Computed values

Crystal; Theory; Remark; Result
decomposition of chemisorbed or physisorbed Al(C2H5)Cl to surface-bound Al(C2H5) and Cl on Al/Ir-terminated IrAl(110); rev-vdW-DF2; this method missed its lab check; activation energy from the adsorbed reactant 0.19 eV
surface step Mo(OH)(ads) → Mo(ads) + OH(ads) on Mo3Si(110) with Si termination; RPBE//rev-vdW-DF2; -; activation energy from the adsorbed reactant 0.78 eV
the reaction CpH* → (Cp)* + H* on Si-terminated ZrSi2(021) (axes c < a < b); rev-vdW-DF2; this method missed its lab check; "activation energy from the adsorbed reactant 1.01 eV; Ea,app (from the gas-phase reactant) -0.48 eV"
elementary step CHCHN* + * → C2H2* + N* on NiSi2(111) with Si termination; r2SCAN+rVV10//rev-vdW-DF2; "the same calculation in rev-vdW-DF2 missed its lab check; the surface itself rearranges"; activation energy from the adsorbed reactant 2.17 eV
MoSi2(10-11) surface reaction MoOBr2* → MoBr2* + O* (hexagonal crystal structure, Si-terminated slab); r2SCAN+rVV10//rev-vdW-DF2; the same calculation in rev-vdW-DF2 missed its lab check; activation energy from the adsorbed reactant 0.95 eV
decomposition of surface-bound AlHCl2 to surface-bound AlHCl and chlorine adatom on Ir(111); r2SCAN+rVV10//rev-vdW-DF2; "the same calculation in rev-vdW-DF2 missed its lab check; a bond is so stretched that an adsorbate may be little more than its pieces"; activation energy from the adsorbed reactant 0.38 eV
the reaction WF* → W* + F* on W(110); RPBE//rev-vdW-DF2; -; activation energy from the adsorbed reactant 1.13 eV
elementary step Al(CH3)2I* + * → Al(CH3)2* + I* on Al3Ta(110) with Al termination; rev-vdW-DF2; "this method missed its lab check; the top lies below the separated reactants or products"; "activation energy from the adsorbed reactant 0.25 eV; Ea,app (from the gas-phase reactant) -1.37 eV"
reaction Ti(NH3)(Cp)* → Ti(NH3)* + (Cp)* on N/Ti-terminated TiN(100); rev-vdW-DF2; this method missed its lab check; activation energy from the adsorbed reactant 1.99 eV
decomposition of surface-bound CH3CHC(O)CHC to surface-bound CH2CHC(O)CHC and hydrogen adatom on Ru(0001); optB88-vdW//rev-vdW-DF2; the same calculation in rev-vdW-DF2 missed its lab check; activation energy from the adsorbed reactant 0.50 eV
decomposition of chemisorbed or physisorbed C2H6 to surface-bound C2H5 and H on Al/Co-terminated CoAl(110); rev-vdW-DF2; this method missed its lab check; "activation energy from the adsorbed reactant 0.57 eV; Ea,app (from the gas-phase reactant) 0.35 eV"
CH3CH(C)NC(CH3)NCH(CH)CH3* → CH3CH(CH)NC(CH3)N* + CH3CHC* on Co(0001); RPBE//rev-vdW-DF2; -; activation energy from the adsorbed reactant 0.82 eV